crystal  space group  case  theory  remark  result
polar orthorhombic (Pca21) Hf0.5Zr0.5O2 with Mg on 6.25% of the cation sites and compensating vacancies on 3.12% of the O sites  -  zero external stress, single Hf15Zr15Mg2O62 SQS cell, concerted ferroelectric switching via tetragonal geometry  GGA-PBEsol  the same calculation in r2SCAN+rVV10 missed its lab check; the tetragonal structure is distorted; real films switch at far lower fields  intrinsic coercive field from the maximum slope of the switching path, forward 10.1 MV/cm; Ec (intrinsic, max. path slope, backward) 8.6 MV/cm
a free-standing (110) film of 8 cation layers cut from polar orthorhombic (Pca21) ZrO2  -  polar axis c, with 4 H2O taken up on each face per 37 Å² cell  r2SCAN+rVV10  not checked against measurements; some molecules are loosely bound and turn easily; sensitive to the arrangement of H; the k-mesh can miss a band edge  electron affinity E_vac − EC (bulk EC, avg. of both faces) 2.42 eV
MoOCl4 adsorbed on the H-precovered (7.3 nm⁻²), Si-terminated (112) surface of tetragonal MoSi2  -  slab cell with a surface area of 1.24 nm²  rev-vdW-DF2  the layer rearranges into a higher form than its reference, and a lower one may exist  nearest-neighbour Mo_ads–Si_surf distance 2.54 Å; shortest adsorbate-surface Mo-Mo bond length 3.40 Å; nearest-neighbour Cl_ads–Si_surf distance 2.17 Å; nearest-neighbour O_ads–Si_surf distance 1.76 Å; maximum Mo–Cl bond distance in the adsorbate 2.75 Å; molybdenum–oxygen bond length in the adsorbate 1.82 Å
amorphous InGaZnO4 of low density (4.75 g/cm³)  -  In atom (bonded to 5 O; to 4 O without the defect; 3.30 Å from the defect) at an O vacancy (charge +2; the missing O was bonded to 1 In, 1 Ga and 1 Zn; nearest metals Zn at 2.3 Å, In at 3.3 Å, Ga at 3.3 Å and In at 3.6 Å)  r²SCAN  not checked against measurements; a learned potential made the glass; without the cell's charged background, about 0.2 eV higher per unit of positive charge; with the core hole its sign may differ  initial-state chemical shift of the In 1s binding energy from its mean in the defect-free film 0.85 eV; In 1s binding energy shift without final-state effects, relative to the same atom in the absence of the defect 0.41 eV
Ti(N(CH3)2)2Cl adsorbed on Al-terminated γ-TiAl(110)  -  -  RPBE//rev-vdW-DF2  the same calculation in rev-vdW-DF2 missed its lab check  ΔEf (vs. Ti(s), CH4(g), NH3(g), HCl(g), H2(g)) 1.64 eV
amorphous In-Ga-Zn oxide (In:Ga:Zn = 3:1:2)  -  Ga atom (bonded to 4 O at 1.81 to 1.91 Å), defect-free, quenched sample 7  HSE06 on r2SCAN geometries  such values missed their lab check; a learned potential made the glass  ⁷¹Ga quadrupole coupling constant (C_Q) 25.3 MHz
fluorine solute at the Σ5 (310)[001] coincidence-site-lattice symmetric tilt boundary in bcc tungsten  -  areal solute density 1/0.79 nm⁻²  r²SCAN  not checked against measurements  E_seg^FS (substitutional site in bulk W → as-cleaved surface site, negative = bound) -6.97 eV
amorphous HfO2 with 6.7 OH per 100 Å² of surface  -  reaction OH* + MeSH → SMe* + H2O (MeSH = methanethiol), cell footprint 1.19 nm², gas pressure set to 10 Pa  transition-state theory on HSE06-D3(BJ)//r2SCAN+rVV10  not checked against measurements; one patch of a glass that a learned potential made; the product isn't quite the equation's; with estimated vibrations  activation energy from the local Arrhenius slope for gaseous product desorption at 250 °C 0.46 eV; log10[k_des(product) (s⁻¹)] at 250 °C 12.5
CHCHCHCH(C)O* dissociation to CHCCHCH(C)O* + H* at the (111) surface of molybdenum  -  -  harmonic transition-state theory on r2SCAN+rVV10//rev-vdW-DF2  the same calculation in rev-vdW-DF2 missed its lab check on barriers  log10(k1/s⁻¹), forward step, T = 200 °C 5.2; log10(k1/s⁻¹), forward step, T = 300 °C 6.6; log10(k1/s⁻¹), forward step, T = 400 °C 7.7; log10 of the reverse rate coefficient in s⁻¹ per surface site at 300 °C, for unit coverages of the reacting species 5.0
B19 MoRh  Pmma  -  HSE  not checked against measurements; the lattice has imaginary phonons at 295 K in one or more functionals  (ρ₀λ)_a, constant mean free path 6.89 ×10⁻¹⁶ Ω m²; ρλ along the b axis at constant λ 5.22 ×10⁻¹⁶ Ω m²; ρ₀λ product along c (constant mean free path approximation) 7.50 ×10⁻¹⁶ Ω m²; direction-averaged ρ₀λ product (constant mean free path approximation) 6.38 ×10⁻¹⁶ Ω m²
the reaction CH3C(C)C(C)CH2* → CH3C(C)C(C)CH* + H* on Ru(10-11)  -  -  harmonic transition-state theory on optB88-vdW//rev-vdW-DF2  the same calculation in rev-vdW-DF2 missed its lab check on barriers  log10(k1/s⁻¹), forward step, T = 200 °C 6.1; log10(k1/s⁻¹), forward step, T = 300 °C 7.4; log10(k1/s⁻¹), forward step, T = 400 °C 8.3; log10 of the reverse rate coefficient in s⁻¹ per surface site at 300 °C, for unit coverages of the reacting species 7.3
gas-phase fragmentation [Te(OH)]⁻ → [OH]⁻ + Te  -  -  ωB97M-V//ωB97X-D3(BJ)  not checked against measurements  energy change on dissociation at 0 K 2.68 eV
antiparallel bilayer HfSe2 with AbC AcB stacking  -  stacking listed bottom to top, anions in uppercase, under an out-of-plane electric field D/ε0, positive pointing up, fixed atomic positions  LDA  not checked against measurements; rough where the gap nearly closes  calculated E_CBM − E_VBM at -2 V/nm 0.044 eV; calculated E_CBM − E_VBM at -1 V/nm 0.100 eV; calculated E_CBM − E_VBM at -0.4 V/nm 0.145 eV; calculated E_CBM − E_VBM at 0 V/nm 0.174 eV; calculated E_CBM − E_VBM at 0.4 V/nm 0.199 eV; calculated E_CBM − E_VBM at 1 V/nm 0.227 eV
gallium arsenide (GaAs)  -  Mn interstitial defect (Mn(i))  DD-RSH-CAM  -  distance between Mn and its nearest neighbor As in the +2 charge state 2.53 Å; distance between Mn and its nearest neighbor As in the +1 charge state 2.46 Å
reaction Ti(CH3CH(CH3)O)4* → Ti(CH3CH(CH3)O)3* + CH3CH(CH3)O* on N/Ti-terminated TiN(100)  -  -  RPBE//rev-vdW-DF2  -  activation energy from the adsorbed reactant 1.29 eV; transition-state energy relative to the gas-phase reactant 0.96 eV
CHC adsorbate on Co(0001)  -  -  rev-vdW-DF2  -  nearest-neighbour C_ads–Co_surf distance 1.83 Å; r(C–C) within the adsorbate 1.37 Å; carbon–hydrogen bond length in the adsorbate 1.10 Å
substitutional As impurity at a lattice site 2.1 Å beneath the (111) surface of Cu  -  -  r2SCAN+rVV10 on rescaled rev-vdW-DF2 geometries  the same calculation in rev-vdW-DF2 missed its lab check on pure metals  reaction energy of As-for-Cu substitution by AsH3 gas, with 3/2 H2(g) and solid Cu as by-products -0.33 eV; segregation energy ΔE_seg referenced to a like site 4.1 Å beneath the surface (negative values favour this site) 0.03 eV
GaN (0001) face bearing H2O on one in four first-layer Ga atoms and OH on all the others, once F has displaced 8.6 OH/nm²  -  reaction OH(surface) + HF(g) → F(surface) + H2O(g), 1.05 nm² slab cell  r2SCAN+rVV10  not checked against measurements; the polar slab has an unscreened field; the starting surface has a lower form  average ΔE of reaction over the coverage range from zero to the present coverage -0.20 eV; interval-averaged reaction energy (coverage from 5.7/nm² to the current coverage) -0.07 eV
atomic F adsorbed on α-quartz SiO2(0001) with 9.7 F per nm²  -  adsorbate surface density 0.70 × 10¹⁸ m⁻²  r2SCAN+rVV10  a bond of the surface opens  adsorption-induced deformation energy of the surface 6.54 eV; interaction energy of the deformed adsorbate and surface -7.49 eV; E_ads,nl (nonlocal dispersion part of the adsorption energy) -0.05 eV; change in zero-point vibrational energy on adsorption 0.07 eV; highest harmonic ν̃ of the adsorbate 977 cm^-1
O diffusion along the coincidence interface of Cu(111) with Ti-terminated TiN(111)  -  matched at 4:3 surface cells, rotated by 30°, TiN strained by -2.4% and -2.4%  RPBE  the same calculation in r2SCAN missed its lab check; an idealized interface  substitutional O energy relative to the most stable O site there 0.41 eV; ΔE(O_i) relative to the most stable O state there 0.00 eV
germanium (Ge)  -  Si interstitial defect (Si(i)), q = +2, n_def = 1 × 10²⁰ cm⁻³, no scattering by free carriers  r2SCAN + T-matrix and Boltzmann transport  this method missed its lab check on dopants that give free carriers  relative reduction in κph (300 K) 32 %; defect contribution to the thermal resistivity at 300 K 7.7 m K/kW
aluminum nitride (AlN)  -  substitutional Cr impurity at the Al site (Cr(Al))  r²SCAN  -  Cr local moment for q = +2 (PAW sphere) 1.01 μB; Cr local moment for q = +1 (PAW sphere) 1.84 μB; Cr local moment for q = 0 (PAW sphere) 2.52 μB; Cr local moment for q = -1 (PAW sphere) 3.12 μB; Cr local moment for q = -2 (PAW sphere) 3.51 μB
H-terminated Si(111) with one H per top-layer Si atom  -  etch step (*Si)SiF3 + H2O2(g) → *Si(OH) + SiF3(OH)(g) (H2O2 breaking the last Si-Si back bond; once the site has reacted with 2 HF), 1.15 nm² slab cell  r2SCAN+rVV10  not checked against measurements  adsorption energy before reaction (negative if bound) -0.31 eV; reaction energy from the separated reactants to the separated products -5.24 eV; reaction energy before product desorption, relative to the separated reactants -5.67 eV; desorption energy of the volatile product 0.43 eV
bond scission in a free V(SiH3)3 molecule to form V(SiH3)2 and SiH3  -  -  B2GP-PLYP-D3(BJ)//ωB97X-D3(BJ)  not checked against measurements; spin-contaminated  BDE at 0 K 1.54 eV
shorted thin-film capacitor of wurtzite-structured Al0.67Sc0.33N(0001) with Ta-terminated TaN(111) as top and bottom electrodes  -  8 cation layers, cation-ordered alloy with the minority species in zigzag chains, rocksalt-structured TaN strained into lattice match with the film, sharp-interface monodomain model, layers indexed from the interface at the tail of P  r2SCAN+rVV10  not checked against measurements; the electrode is strained by up to 5.4%  LDOS at EF (cation plane 1) 0.032 per eV per cation; LDOS at EF (cation plane 2) 0.0035 per eV per cation; LDOS at EF (cation plane 3) 0.00042 per eV per cation; LDOS at EF (cation plane 4) 7.5e-05 per eV per cation; LDOS at EF (cation plane 5) 0.00020 per eV per cation; LDOS at EF (cation plane 6) 0.0013 per eV per cation
TiI4* → TiI3* + I* on Si-terminated C54-TiSi2(111) with 10.3 Cl/nm² preadsorbed  -  slab cell with a surface area of 1.36 nm²  r2SCAN+rVV10//rev-vdW-DF2  the same calculation in rev-vdW-DF2 missed its lab check on clean surfaces' barriers; the layer has a lower arrangement that the search missed; the surface itself rearranges; counts from the reactant's rearranged layer; the top may be too high, as its layer is in a higher form than the reactant's; may include a further rebuilding of the surface; it binds differently on the clean surface; the clean surface's value is doubtful  TS energy shift, covered minus clean surface, gas-referenced 2.25 eV
amorphous Si3N4 surface with 4.3 NH2 nm⁻² and 4.3 NH nm⁻²  -  reaction [C2H3O2]* + Mo(C6H6)2 → [C2H3O2]Mo(C6H6)* + C6H6 at a full inhibitor layer of acetic acid (bound by AcOH + NH2* → C2H3O2* + NH3; 4.3 per nm²), cell footprint 1.16 nm², gas pressure set to 10 Pa  transition-state theory on rev-vdW-DF2//r2SCAN+rVV10  not checked against measurements; from a constrained structure, not a true saddle; its edge-sharing tetrahedra may be unusually reactive; one patch of a glass that a learned potential made; the slab has a lower form; the true top may be higher; with estimated vibrations  log10 of the surface reaction rate constant relative to the adsorbed state, k in s⁻¹, T = 250 °C 5.0
gas-phase ion-pair formation e⁻ + BHMe → BH⁻ + CH3⁺ + e⁻  -  -  r2SCAN-D4//ωB97X-D3(BJ)  not checked against measurements  reaction threshold energy from thermochemistry at 0 K 13.54 eV
tetragonal (P42/nmc) HfO2 with Gd on 6.25% of the cation sites and compensating vacancies on 1.56% of the O sites  -  clamped to the polar phase's (111) plane at 0% biaxial strain, in its own lowest orientation, one quasi-random Hf30Gd2O63 cell  GGA-PBEsol  the same calculation in r2SCAN+rVV10 missed its lab check; the tetragonal cell is distorted, and is tetragonal only on average  direction-averaged clamped-strain static permittivity 34.8; out-of-plane static dielectric constant (constant strain, fourfold axis ~55° from the surface normal) 31.2; smallest eigenvalue of the static εr tensor at zero strain change 22.7; intermediate principal clamped static permittivity ε^S 34.3; highest principal static k value at fixed strain 47.4
(0001) facet of Zn  -  -  r2SCAN+rVV10  -  E_vac − EF 3.97 eV
reaction of the OH⁻ anion with GeH(SiH3)F–SiH3 (model compound for SiGe) that cleaves the Ge–Si linkage in water  -  1 M etchant, 3 more waters treated explicitly, associative channel  ωB97M-V/SMD//B3LYP-D4  this method missed its lab check; the change with temperature is unreliable; rough, as its top isn't a saddle; a lower path may exist; ωB97M-V's barriers for Ge and SiGe are far above those from measured etch rates  Gibbs free energy barrier at 80 °C (largest rise from the reactants or any preceding minimum) 153.9 kJ/mol; log10 of the pseudo-first-order Eyring rate constant per bond in s⁻¹ at 80 °C and 1 mol/L etchant -9.9
half-Heusler MgNiSb  -  -  HSE  not checked against measurements  ρ₀λ product (constant mean free path approximation) 10.4 ×10⁻¹⁶ Ω m²